First-principles data

## C3Ge3Si2 (R3m)
r²SCAN results
volume: 14.7 Å³ per atom

## Cu4NiAl5 (P4/mmm)
AM05 results
calculated band gap: 0.00 eV

## Ti6RuRh (I4/mmm)
PBEsol results
bulk modulus: 155 GPa

## ScMnGa (P4/nmm)
SevenNet-l3i5 (machine-learned potential) results
shear modulus (Hill average): 27.46 GPa
Young's modulus (Hill average): 74.55 GPa
elastic constant C11: 96.45 GPa
elastic constant C12: 83.48 GPa
elastic constant C13: 70.72 GPa
elastic constant C33: 151.3 GPa

## Hf6RuGa2 (P-62m), at p = 8 GPa
PBEsol results
density of states within about 0.2 eV of the Fermi level: 0.890 states/eV per atom

## AuPbAs (P213)
r²SCAN results
calculated band gap: 0.00 eV

## Rh6CuNiGa8 (I4/mmm)
PBEsol results
volume: 13.2 Å³ per atom

## manganese silicon telluride (P-31c), at p = 6 GPa
PBEsol+DMFT results
remark: not the ground state
largest lasting moment of a d shell in the paramagnet: 3.260 μB
largest instantaneous moment of a d shell: 3.462 μB